formula  symmetry  functional  result
Ca2Rh5AlP2  P4/mbm  r2SCAN  V$_{zz}$ at the Ca nucleus 2.08 ×10²¹ V/m²; quadrupole asymmetry parameter for calcium 0.87; Ca quadrupolar coupling magnitude 2.06 MHz; highest nuclear quadrupole resonance frequency of calcium 0.405 MHz; V$_{zz}$ at the Al nucleus 0.78 ×10²¹ V/m²; quadrupole asymmetry parameter for aluminum 0.00
C$_{6}$H$_{16}$O$_{4}$SSn  P$\bar{1}$, #2  r2SCAN+rVV10 shifted to the HSE06 gap  E$_{onset}$ (direct absorption, α = 1/μm) 6.27 eV; calculated offset of the absorption onset above the band gap 0.10 eV; E$_{onset}$ (direct absorption, α = 10/μm) 6.54 eV; direct optical absorption coefficient α at λ = 589 nm 0.00 per μm; ideal solar conversion efficiency of a 0.5 micron thick PV cell without phonon-assisted absorption 0.0 %